| compound | symmetry | case | functional | remark | result |
|---|---|---|---|---|---|
| monoclinic HfO2 | - | V(Hf)-Li(i), minimum-energy configuration at every charge state | r2SCAN meta-GGA | not checked against measurements | lowest principal value of the elastic dipole (positive if it expands the crystal) (charge -1, Fermi level at the valence band top) -5.9 eV; middle principal value of the elastic dipole (positive if it expands the crystal) (charge -1, Fermi level at the valence band top) 1.0 eV; highest principal value of the elastic dipole (positive if it expands the crystal) (charge -1, Fermi level at the valence band top) 10.2 eV |
| 3C-SiC | F-43m | N on C's site next to a vacancy of C, in its lowest form at each charge | r2SCAN meta-GGA | not checked against measurements | lowest principal value of the elastic dipole (positive if it expands the crystal) (charge -1, Fermi level at the valence band top) -26.3 eV; middle principal value of the elastic dipole (positive if it expands the crystal) (charge -1, Fermi level at the valence band top) 5.3 eV; highest principal value of the elastic dipole (positive if it expands the crystal) (charge -1, Fermi level at the valence band top) 14.9 eV |
| wurtzite GaN | P63mc | interstitial N, in its lowest form at each charge | DD-r2SCAN | not checked against measurements | lowest principal value of the elastic dipole (positive if it expands the crystal) (charge -1, Fermi level at the valence band top) 11.3 eV; middle principal value of the elastic dipole (positive if it expands the crystal) (charge -1, Fermi level at the valence band top) 12.8 eV; highest principal value of the elastic dipole (positive if it expands the crystal) (charge -1, Fermi level at the valence band top) 23.8 eV |
| w-AlN | - | Zr(Al)-V(Al), minimum-energy configuration at every charge state | DD-r2SCAN | not checked against measurements | lowest principal value of the elastic dipole (positive if it expands the crystal) (charge 0) 3.5 eV; middle principal value of the elastic dipole (positive if it expands the crystal) (charge 0) 20.5 eV; highest principal value of the elastic dipole (positive if it expands the crystal) (charge 0) 20.7 eV |